DFT results

formula; symmetry; case; functional; remark; result
tetragonal Pd2GdSi2; I4/mmm; -3% uniaxial strain along [001]; PBEsol; -; net spin moment 1.41 μB per atom
ZnGeO3 ilmenite; -; +1.5% shear strain between [0001] and [1-100]; PBEsol; -; CBM effective mass 0.23 m_0
monoclinic Pt5Cr; Pm; +2.4% uniaxial strain along [010]; PBEsol; -; "d_max from Pt to its first coordination shell 2.875 angstrom; mean ε_trans -0.632 %"
CBr3F; Pnma; at 4.5 GPa; r2SCAN+D3(BJ); -; lowest optical phonon frequency at Γ (imaginary shown as negative) 35.58 cm⁻¹
tetragonal Zn2CuCdSe4; I-42m; -; r²SCAN; doubtful; c 11.61 angstrom
tetragonal InLiLaCa; P4/nmm; -; r²SCAN; -; "N(E) within ~0.4 eV of E_F 0.786 states/eV per atom; energy relative to the F-43m ordering 38.35 meV per atom"
CaZn2O3; Immm; -; HSE06; -; K_0 135 GPa
rhombohedral CsBr3; R-3m; -; HLE17; doubtful; reciprocal of the direction-averaged inverse hole effective mass 2.774 m_0
KBaAgHfS4; P-42c; -; LAK; -; "reciprocal of the direction-averaged inverse hole effective mass 1.660 m_0; median photon energy of the optical transitions 6.291 eV"
cubic SnCuAu2; Fm-3m; -; PBEsol; -; "N(E) within ~0.2 eV of E_F 0.266 states/eV per atom; average Fermi velocity 9.345 10⁵ m/s"
orthorhombic ordered InTe0.5S0.5; Ima2; -; PET-OMat-S (machine-learned potential); -; enthalpy of formation -0.36 eV/atom
orthorhombic Sn2Mo; Fddd; -; PBEsol; -; enthalpy of formation -0.06 eV/atom
rhombohedral Sn2NbS6; R-3; -; rVV10; -; "elastic stiffness constant C33 33.48 GPa; elastic stiffness constant C44 9.94 GPa; ν_H 0.272"
Pd2CuSn; P4/mmm; -; LDA; -; "N(E) within ~0.2 eV of E_F 0.356 states/eV per atom; average Fermi velocity 7.332 10⁵ m/s; arithmetic mean of the Voigt and Reuss shear moduli 57.64 GPa; Young's modulus (Voigt–Reuss–Hill average) 156.5 GPa; elastic stiffness constant C11 234.1 GPa; elastic stiffness constant C12 153.3 GPa"
PSF3; Pmn21; at 6 GPa; r2SCAN+D3(BJ); -; CBM effective mass 0.68 m_0
C14H24CoN2O15As4; C2/c; on the lattice of C14H24CoN2O15P4; SCAN0; doubtful: the run may have ended in a false, metastable or unconverged electronic or spin state; calculated electronic band gap 4.55 eV
monoclinic Sn8Au2Pd3Cu; Pm; -; OFR2; doubtful: it includes the strain energy of another functional's geometry; enthalpy of formation -0.28 eV/atom
monoclinic Ni5Co; P2/m; -; SOGGA11; -; net spin moment 0.81 μB per atom
trigonal Hf2C; P-3m1; -; PBEsol; -; Debye temperature from elastic constants 308.9 K
rhombohedral Sc3C2; R-3m; at 10 GPa; r²SCAN; -; N(E) within ~0.2 eV of E_F 0.366 states/eV per atom
Pb3Zn5S8; P3m1; -; r²SCAN; -; V/N 24.2 Å3/atom
YAgPb; P63/mmc; -; r²SCAN; -; enthalpy of formation -0.47 eV/atom
tetragonal SnAg2MgSe4; I-42m; -; PET-OMAD-S (machine-learned potential); -; V/N 26.7 Å3/atom
PbCd2SnS4; Pmmm; -; r²SCAN; -; enthalpy of formation -0.57 eV/atom